Computed values

Calculations on a vacancy on B's site in BN [F-43m] (charge -3, no free-carrier scattering, 1e20 defects/cm³) with r2SCAN + T-matrix and Boltzmann transport (remark: this method missed its lab check on dopants that give free carriers; the defect's scattering is probably a little low; a lower structure may have been missed; this charge state may not be the stable one) yield a κ_L reduction at 300 K of 46 % and an added lattice thermal resistivity Δ(1/κ_L) at 300 K of 1.0 m K/kW.
Calculations on the Ir_Si defect in 4H-carborundum (4H, hex. Si site, net charge +1, 1E+20 defects/cc, excl. free-carrier scattering, orientation avg.) with HSE06 (partly with r2SCAN force constants) + T-matrix and Boltzmann transport (remark: the same calculation in r2SCAN missed its lab check on dopants that give free carriers; the defect's scattering is probably a little low; from a small supercell, whose images affect the defect strongly) yield a κ_L reduction at 300 K of 69 % and an added lattice thermal resistivity Δ(1/κ_L) at 300 K of 4.8 m K/kW.